Calculated properties

Formula & Symmetry & System & Theory & Remark & Result \\
\hline
initially bare cubic TaN(100), then modified (N replaced by O: 7.8 per nm²) & - & recoil ejection of O from the surface, kick along the outward normal to the O atom, which has 2 O-Ta bonds to the surface and is outermost, 0.77 nm² cell at 0 K, one trajectory after a recoil of 9.367 eV & r2SCAN molecular dynamics & - & greatest force pulling the O back 6.48 eV/Å; rise of the O at the greatest force 0.80 Å; angle of its flight from the normal (as the O comes clear) 17 degrees; kinetic energy of its lateral motion (as the O comes clear) 0.06 eV; kinetic energy of the slab (as the O comes clear) 0.15 eV; largest displacement in the slab (as the O comes clear) 0.09 Å \\
Ga dangling bond (backed by three N) with the Ga replaced by Ge, near the interface of SiO$_{2}$ on the polar faces of Al$_{0.25}$Ga$_{0.75}$N & - & 0.6 Å into the Al0.25Ga0.75N from interface 1, the metal face, (0001), of Al0.25Ga0.75N against SiO2 & HSE06 & one site in one model; the defect moves or rebonds away from this site & net spin moment (charge state -2) 0.00 μB; length of the Ge atom's shortest bond, to N (charge state -2) 1.936 Å; intrinsic atomic orbital (IAO) charge of the Ge atom (charge state -2) 0.64 e \\
reconstructed bare monoclinic HfO$_{2}$(001) with O then replaced by 2 Cl at 0.9 per nm² & - & recoil ejection of Cl from the surface, kick along the outward normal to the Cl atom, which has 1 Cl-Hf bond to the surface and is outermost, 1.06 nm² cell at 0 K, one trajectory after a recoil of 6.837 eV & r2SCAN molecular dynamics & the fragment may still share charge with the slab where its flight was stopped & gain in potential energy (at 82.98 fs) 4.94 eV \\
amorphous In-Ga oxide (In:Ga = 2:1) & - & O atom (bonded to 3 In; 3.59 Å from the defect) at an O vacancy (charge 0; the missing O was bonded to 1 In and 2 Ga; nearest metals Ga at 1.5 Å, In at 2.1 Å, Ga at 2.1 Å, In at 3.0 Å and In at 3.5 Å) & r2SCAN & not checked against measurements; a learned potential made the glass; with the core hole its sign may differ & initial-state O 1s binding-energy shift (relative to its element's mean in the defect-free film) -0.76 eV; initial-state O 1s binding-energy shift (relative to the same atom without the defect) 0.06 eV \\
AlN(10$\bar{1}$0) with OH and H coadsorbed one per site on all first-layer Al and N atoms respectively & - & band of the O-H stretch of weakly hydrogen-bonded OH bonded to Al (one mode per cell) at the reacting site after the step O-H* + MoO2Cl2 → O-MoO2Cl* + HCl, 0.9 nm² cell & rev-vdW-DF2 & the product may have lower forms & mean length of the stretching bonds 0.975 Å \\
Al$_{7}$BN$_{8}$ & Cm & Nb$_\text{B}$ defect, an ordered alloy & DD-RSH-CAM & less sure for a partly filled d or f shell; a charge may not be stable; the carriers may be the host's own & transition level above valence band (-1/-2) 5.78 eV; transition level below conduction band (-1/-2) 0.11 eV; transition level above valence band (-2/-3) 5.82 eV; transition level below conduction band (-2/-3) 0.07 eV \\
amorphous InZnO_x (In/Zn = 1/2) & - & O atom (bonded to 4 Zn; 2.92 Å from the defect) at interstitial H (charge -1; as H on metal; nearest metals Zn at 1.6 Å, Zn at 1.8 Å, Zn at 2.5 Å, In at 2.9 Å and Zn at 3.3 Å) & r2SCAN & such values missed their lab check; a learned potential made the glass; usually not the lowest form at this charge & quadrupole coupling C_Q of ¹⁷O -1.55 MHz; field-gradient asymmetry η 0.17 \\
Ti$_{2}$AlN & P6$_{3}$/mmc & migration of the niobium interstitial & r2SCAN & - & magnetic moment of Nb (in the lowest state) 0 μB; relaxation volume (in the lowest state) 16.0 Å³; shortest Nb-Al distance (in the lowest state) 2.69 Å; shortest Nb-Ti distance (in the lowest state) 2.84 Å \\
CHOH on CH$_{2}$CHCH$_{2}$/Rh(211) at a precoverage of 2.8 CH$_{2}$CHCH$_{2}$/nm² & - & 1.07 nm² cell & optB88-vdW//rev-vdW-DF2 & the same calculation in rev-vdW-DF2 missed its lab check on clean surfaces & formation energy (against CH4(g), H2O(g) and H2(g)) 1.15 eV \\
amorphous GaZnO_x (Ga/Zn = 2/1) & - & Ga atom (neighbours O at 1.83, 1.85, 1.96 and 1.99 Å; nearest metal Zn at 2.68 Å; 2.74 Å from the defect) at an O vacancy (charge +2; the missing O was bonded to 3 Ga; nearest metals Ga at 2.7 Å, Ga at 2.7 Å, Ga at 3.3 Å, Zn at 3.3 Å and Ga at 3.3 Å) & LAK on r2SCAN geometries & such values missed their lab check; a learned potential made the glass & quadrupole coupling C_Q of ⁷¹Ga 21.5 MHz; field-gradient asymmetry η 0.81 \\
BiSbTe3 & P2/m & Ru on Bi's site, an ordered alloy & r2SCAN+rVV10 with HSE06 band edges & this method missed its lab check & highest stable charge 0.00 e; lowest stable charge -1 e \\
(V_O + N) near the interface of GaN(0001) with overlying Al$_{2}$SiO$_{5}$ & - & 0.8 Å into the amorphous Al2SiO5 from interface 1, the Ga face, (0001), of GaN against Al2SiO5 & HSE06 & one site in one model & net spin moment (charge state +2) 1 μB; length of the N atom's shortest bond, to O (charge state +2) 1.385 Å; intrinsic atomic orbital (IAO) charge of the N atom (charge state +2) -0.30 e; largest Hirshfeld spin of one atom, on N (charge state +2) 0.64 μB \\
gaseous ZnMeBr & - & name: bromo(methyl)zinc & binary-encounter-Bethe (BEB) theory on Hartree-Fock orbitals with an ωB97M-V threshold & not checked against measurements & total electron-impact ionization cross section at 12 eV 0.608 Å² \\
rhombohedral perovskite LaAlO$_{3}$ & - & Fe$_\text{Al}$ defect, net spin 5 μB at charge 0 and 4 μB at charge -1 & HSE06 & such values missed their lab check & emission width at 0 K (electron capture at charge 0) 0.52 eV; emission width at 0 K (hole capture at charge -1) 0.53 eV \\
organosilicate glass (SiCOH) with one methyl group to three Si (modelled as Si30C10O55H30) & - & reaction Si-O + CH3OH → Si-OCH3 + H-O of one molecule with one Si-O bond, at one 1.64 Å bond picked as typical, with the attacked Si bonded to 3 O and 1 C, and the leaving O to 2 Si at an angle of 132° to the bond & transition-state theory on r2SCAN+rVV10 & not checked against measurements; the glass is a bond-switching model; no tunnelling or back reaction & log10 of the prefactor in s⁻¹ (including the zero-point term, 900 °C) 11.8 \\
Zn adatom at a close-packed Ni(100) step & - & - & RPBE & the same calculation in r2SCAN+rVV10 missed its lab check on barriers & hopping barrier on the upper terrace 0.376 eV; hopping barrier along the step's foot 0.260 eV; barrier for descending the step by a hop, from its upper edge 0.469 eV; Ehrlich-Schwoebel barrier by a hop (descent saddle less terrace saddle) 0.129 eV; barrier for descending the step by exchange, from its upper edge 0.897 eV; Ehrlich-Schwoebel barrier by exchange (descent saddle less terrace saddle) 0.557 eV \\